1. abstraction reaction Zn(C2H5)2 + NH2 → Zn(CH3CH)(C2H5) + NH3 in the gas phase: ωB97X-D3(BJ) length of the reacting C–H bond in the first reactant 1.11 Å, Mayer bond index for the C-H bond that reacts in the first reactant 0.94, atomic charge of Zn in the first reactant from Hirshfeld population analysis 0.48 e, q(C) at the reaction center of reactant 1 (Hirshfeld) -0.26 e
2. abstraction reaction Ni(dmap)2 + OH -> Ni(CH3N(CH2)CH2CH(CH3)O)(dmap) + H2O (gas phase), dmap: 1-dimethylamino-2-propoxide: ωB97X-D3(BJ) length of the reacting C–H bond in the first reactant 1.10 Å, Mayer bond index for the C-H bond that reacts in the first reactant 0.96, atomic charge of Ni in the first reactant from Hirshfeld population analysis 0.17 e, q(C) at the reaction center of reactant 1 (Hirshfeld) -0.05 e
3. reactant complex of the gas-phase abstraction Rh(C2H4)2(acac) + F → Rh(CH3C(O)CHC(CH2)O)(C2H4)2 + HF, doublet; acac: acetylacetonate: ωB97X-D3(BJ) interatomic distance R(C-H) for the bond cleaved during the reaction 1.10 Å, C-H MBO (bond broken on reaction) 0.95, F-H bond distance (bond that forms during the reaction) 4.18 Å, F–H Mayer BO (bond made in the reaction) 0.00
4. gas-phase CH4 activation by Mo(CH2CHCHCH2)2 through oxidative addition to yield MoH(CH2CHCHCH2)2(CH3): ωB97X-D3(BJ) C···H distance for the cleaved bond in the product 2.09 Å, C–H Mayer bond order in the product (broken bond) 0.05, r_Mo–C (new bond, product geometry) 2.20 Å, Mo–C Mayer bond order in the product (new bond) 1.02, r_Mo–H (new bond, product geometry) 1.67 Å, Mo–H Mayer bond order in the product (new bond) 0.82
5. abstraction reaction SiH2I2 + CF3 → SiHI2 + CHF3 in the gas phase: ωB97X-D3(BJ) new C–H bond length in the second product 1.10 Å, second-product Mayer bond order for the newly created C–H bond 0.99, Hirshfeld partial charge q(C) in the second product 0.21 e
6. gas-phase abstraction Ni(Me-amd)2 + CH3 → Ni(CH3NC(CH3)NCH2)(Me-amd) + CH4, Me-amd: N,N'-dimethylacetamidinate: ωB97X-D3(BJ) new C–H bond length in the second product 1.10 Å, second-product Mayer bond order for the newly created C–H bond 1.00, Hirshfeld partial charge q(C) in the second product -0.17 e
7. the gas-phase abstraction W(CH3)6 + NH2 → W(CH2)(CH3)5 + NH3: ωB97X-D3(BJ) length of the reacting C–H bond in the first reactant 1.10 Å, Mayer bond index for the C-H bond that reacts in the first reactant 0.94, atomic charge of W in the first reactant from Hirshfeld population analysis 0.64 e, q(C) at the reaction center of reactant 1 (Hirshfeld) -0.24 e
8. gas-phase abstraction Cu(Me-amd) + Cl → Cu(CH3NC(CH2)NCH3) + HCl, Me-amd: N,N'-dimethylacetamidinate: ωB97X-D3(BJ) length of the reacting C–H bond in the first reactant 1.10 Å, Mayer bond index for the C-H bond that reacts in the first reactant 0.94, atomic charge of Cu in the first reactant from Hirshfeld population analysis 0.38 e, q(C) at the reaction center of reactant 1 (Hirshfeld) -0.11 e
9. reactant complex of the gas-phase abstraction Cu(hfac)(cod) + OH → Cu(cyclo[CH2CH2CHCHCH2CHCHCH])(hfac) + H2O, doublet; cod: 1,5-cyclooctadiene, hfac: hexafluoroacetylacetonate: ωB97X-D3(BJ) interatomic distance R(C-H) for the bond cleaved during the reaction 1.10 Å, C-H MBO (bond broken on reaction) 0.93, O-H bond distance (bond that forms during the reaction) 2.57 Å, O–H Mayer BO (bond made in the reaction) 0.00
10. gas-phase CH4 activation by Co(CH2CHCH2)(CO)2 through oxidative addition to yield CoH(CH2CHCH2)(CH3)(CO)2: ωB97X-D3(BJ) (remark: a species has a lower, rearranged form; the path may end in a higher isomer of the product) C···H distance for the cleaved bond in the product 3.53 Å, C–H Mayer bond order in the product (broken bond) 0.08, r_Co–C (new bond, product geometry) 2.05 Å, Co–C Mayer bond order in the product (new bond) 0.82, r_Co–H (new bond, product geometry) 1.50 Å, Co–H Mayer bond order in the product (new bond) 0.69
11. V(N(CH3)2)4 + OH → V(CH3NCH2)(N(CH3)2)3 + H2O (gas-phase abstraction): ωB97X-D3(BJ) length of the reacting C–H bond in the first reactant 1.10 Å, Mayer bond index for the C-H bond that reacts in the first reactant 0.94, atomic charge of V in the first reactant from Hirshfeld population analysis 0.43 e, q(C) at the reaction center of reactant 1 (Hirshfeld) -0.07 e
12. reactant complex for gas-phase abstraction from Ta(CH3O)5 by atomic chlorine to give Ta(CH3O)4(HCHO) and HCl, multiplicity: doublet: ωB97X-D3(BJ) interatomic distance R(C-H) for the bond cleaved during the reaction 1.10 Å, C-H MBO (bond broken on reaction) 0.96, Cl-H bond distance (bond that forms during the reaction) 2.75 Å, Cl–H Mayer BO (bond made in the reaction) 0.00